According to DFT (r2SCAN), AgZnIn2 (space group Amm2) has a CIE 1976 lightness of 93, a color coordinate a* of 0.00, a colour coordinate b* of 0.00 and a metric chroma C*ab of 1.